First-principles data

LAK + Boltzmann transport gives Al-terminated L12 Al3Sc(100) with one adsorbed C atom per cell (134 Å² surface cell) (remark: the same calculation in r2SCAN missed its lab check on pure metals) a fraction of drift momentum lost in surface scattering, 1 - p (0 if specular) of 0.558, a Δρ·d per surface, thick-film limit of 15.00 μΩ cm nm, a cross section for diffuse scattering per defect of 72.1 Å² and a defect contribution to resistivity times film thickness, relative to the clean surface and normalized to 1 defect/nm² of 19.39 μΩ cm nm.

harmonic transition-state theory on RPBE//rev-vdW-DF2 predicts that the reaction CH3C(CH2)CH3* → CH3C(CH2)CH2* + H* on Al-terminated RuAl(100) has a log10 k_fwd (s⁻¹) at 200 °C of 2.3, a log10 k_fwd (s⁻¹) at 300 °C of 4.2, a log10 k_fwd (s⁻¹) at 400 °C of 5.5, a base-10 logarithm of the per-site reverse rate constant in s⁻¹ at 300 °C and unit coverages of 1.2 and a log10 γ at 300 °C, γ = reaction probability per gas-surface collision of -13.1.